{"compound": "GaP", "system": "Zn–vacancy defect pair (Zn_Ga–v_P), charge +2, atom: Ga with 3 P at 2.29 to 2.30 Å, 2.9 Å from the defect", "method": "DFT-r2SCAN", "Ga Bader charge q (ground state) [e]": 0.74, "Bader charge difference Δq of Ga (defective minus pristine crystal) [e]": -0.06}